Q: What does r2SCAN molecular dynamics give for the recoil ejection of SiHO from the surface of Si0.5Ge0.5(100)-(2×1), with one H on each dimer atom, then modified (added O: 1.6 per nm²) (kick along the outward normal to the group SiHO as a whole with ligands that it shared with its neighbours, which has 2 Si-Ge and 1 O-Si bonds to the surface and whose Si lies 1.36 Å below the highest atom, 1.22 nm² cell at 0 K, one trajectory after a recoil of 10.34 eV)?
A: The kinetic energy of the SiHO along the normal (at 8.19 fs) is 8.53 eV, the kinetic energy of the SiHO along the normal (at 17.11 fs) is 5.86 eV, the kinetic energy of the SiHO along the normal (at 29.11 fs) is 3.64 eV, the kinetic energy of the SiHO along the normal (at 42.61 fs) is 2.80 eV, the kinetic energy of the SiHO along the normal (at 57.61 fs) is 2.16 eV and the kinetic energy of the SiHO along the normal (at 74.11 fs) is 1.71 eV.